First-principles data

| Crystal | Space group | System | Method | Total energy minus that of the R-3m configuration in which 40% of pairs are unlike [meV/atom] |
|---|---|---|---|---|
| rhombohedral Al1 In1 N4 Sc2 | R3m | R3m order with 20% unlike pairs | DFT (PBE) | -11.78 |